{"formula": "ZrTa2Nb3", "sg": "No. 123", "case": "(110) facet, 9.3 Å film", "xc": "TM", "density of states N(E) averaged over approximately EF ± 0.2 eV [states/eV per atom]": 1.408}
{"formula": "USi2", "sg": "I41/amd", "case": "(100) surface, 5.8 Å film", "xc": "HSEsol", "density of states N(E) averaged over approximately EF ± 0.2 eV [states/eV per atom]": 0.565}
{"formula": "Sc3PtZn3Si2", "sg": "No. 189", "xc": "GGA-PBEsol", "density of states N(E) averaged over approximately EF ± 0.2 eV [states/eV per atom]": 0.411, "polycrystalline shear modulus in the Voigt-Reuss-Hill approximation [GPa]": 58.01, "E_VRH [GPa]": 149.1, "stiffness matrix element C11 [GPa]": 179.7, "stiffness matrix element C12 [GPa]": 51.63, "stiffness matrix element C13 [GPa]": 105.5}
{"formula": "Y5Sc4In4", "sg": "No. 87", "case": "(101) facet, 4.4 Å film", "xc": "r2SCAN meta-GGA", "density of states N(E) averaged over approximately EF ± 0.2 eV [states/eV per atom]": 0.808}
{"formula": "RuCoGaGe", "sg": "F-43m", "case": "(110) surface, 4.2 Å film", "xc": "AM05", "density of states N(E) averaged over approximately EF ± 0.2 eV [states/eV per atom]": 1.290, "spin polarization near the Fermi level [%]": -54.37, "largest local magnetic moment (spin contribution) [μB]": 0.778}
{"formula": "Zr5Zn4Ga", "sg": "No. 123", "case": "(110) facet, 8.7 Å film", "xc": "SG4", "density of states N(E) averaged over approximately EF ± 0.2 eV [states/eV per atom]": 0.915}
{"formula": "Mn3Fe2Co2", "sg": "R3m", "xc": "HSE06 hybrid DFT", "density of states N(E) averaged over approximately EF ± 0.2 eV [states/eV per atom]": 0.894}
{"formula": "BaPd2Sn2", "sg": "P4/nmm", "xc": "GGA-PBEsol", "density of states N(E) averaged over approximately EF ± 0.2 eV [states/eV per atom]": 0.558}
{"formula": "Pd2P", "sg": "Cmc21", "case": "(010) surface, 8.3 Å film", "xc": "HSE06 hybrid DFT", "remark": "doubtful", "density of states N(E) averaged over approximately EF ± 0.2 eV [states/eV per atom]": 0.298}
{"formula": "Nb2VAu", "sg": "No. 123", "xc": "HISS", "density of states N(E) averaged over approximately EF ± 0.2 eV [states/eV per atom]": 0.675, "average vF [10⁵ m/s]": 4.699}
{"formula": "Ca3NiIn3Ge2", "sg": "No. 189", "case": "(10-10) facet, 18.9 Å film", "xc": "r2SCAN meta-GGA", "density of states N(E) averaged over approximately EF ± 0.2 eV [states/eV per atom]": 0.447}
{"formula": "CoPtSe4", "sg": "No. 10", "case": "free-standing 2D crystal, 2 layers", "xc": "optPBE-vdW", "density of states N(E) averaged over approximately EF ± 0.2 eV [states/eV per atom]": 0.719}
{"formula": "LaRhPdSi2", "sg": "No. 119", "xc": "GGA-PBEsol", "density of states N(E) averaged over approximately EF ± 0.2 eV [states/eV per atom]": 0.767, "polycrystalline shear modulus in the Voigt-Reuss-Hill approximation [GPa]": 56.43, "E_VRH [GPa]": 148.5, "stiffness matrix element C11 [GPa]": 191.4, "stiffness matrix element C12 [GPa]": 77.73, "stiffness matrix element C13 [GPa]": 118.9}
{"formula": "Y2SiSe", "sg": "No. 166", "case": "(11-20) facet, 8.1 Å film", "xc": "r²SCAN+rVV10", "density of states N(E) averaged over approximately EF ± 0.2 eV [states/eV per atom]": 0.324}
{"formula": "Y2Au2Bi", "sg": "No. 127", "case": "(100) facet, 3.9 Å film", "xc": "HSE06 hybrid DFT", "density of states N(E) averaged over approximately EF ± 0.2 eV [states/eV per atom]": 0.359}
{"formula": "HfTaTi2Se8", "sg": "C2/m", "case": "sheet, 2 layers", "xc": "rev-vdW-DF2", "density of states N(E) averaged over approximately EF ± 0.2 eV [states/eV per atom]": 0.405}